Formula, Symmetry, System, Theory, Remark, Net magnetic moment [μB per atom]
PdNi2, P-3m1, "(10-10) facet, 4.5 Å film", r2SCAN, -, 0.70
IrCoAl2, P4/mmm, "(1 1 0) facet, 10.3 Å film", r2SCAN, -, 0.09
MnAsSe2S2, P-1, -, mBEEF, -, 0.39
VSe2, R3m, "freestanding sheet, 3 layers", LDA, -, 0.27
NiCuTe, -, "(001) film, about 12 Å thick (on the ordered crystal's own axes), with Fe for the outermost Cu", HSE06, -, 0.69
Fe2PtPdGaSi, P4mm, -, SCAN+rVV10, -, 0.82
Fe2NiAs, I4/mmm, -, r2SCAN, -, 1.49
CuMnBiSe3, P21/m, "(010) surface, 5.9 Å film", r2SCAN+rVV10, not the ground state, 0.61
Rh4Co, R-3m, "(11-20) surface, 4.0 Å film", PBEsol, doubtful, 0.38
RhPt2Zn, R-3m, -, HISS, -, 0.44
Fe2Co2Ni, R3m, "(11-20) facet, 4.9 Å film", PBEsol, -, 1.90
FeCo4, -, "(0001) thin film, about 8 Å thick ({111} on the underlying cubic axes), with Pt for the outermost Co", LDA (VWN), -, 1.53
Co4NiCu2, R3m, -, r2SCAN, -, 1.13
TaNi2P2, -, "(11-20) film, about 15 Å thick (on the ordered crystal's own axes), with Co for the outermost Ni", vdW-DF-C09, -, 0.04
VCl3, C2/m, "freestanding sheet, 1 layer", HSE06+D3(BJ), -, 0.50
KMnF3, P21/m, "(1 0 0) facet, 8.8 Å film", PBEsol, not the ground state, 1.00
TaCo5, Cmmm, "(100) surface, 5.3 Å film", r2SCAN, -, 1.24
scheelite-type GdVO4, -, "(0 0 1) facet, 5.6 Å film", PBEsol, -, 1.17
CoPtNi2, I4/mmm, "(1 0 0) facet, 7.2 Å film", optB88-vdW, -, 0.92
ScHfIrCo, F-43m, "(1 1 0) facet, 9.0 Å film", BEEF-vdW, -, 0.02
VAlF5, Immm, "(0 0 1) facet, 3.8 Å film", r2SCAN, -, 0.43
Sc2NiAs, -, "(010) film, about 9 Å thick (on the ordered crystal's own axes), with Pd for the outermost Ni", r2SCAN, -, 0.06
Cr2Al3, P4132, "(0 0 1) facet, 12.9 Å film", PBEsol, doubtful, 0.03
Nb2Co3Cu, Ama2, "(010) surface, 12.3 Å film", HSE06, -, 1.04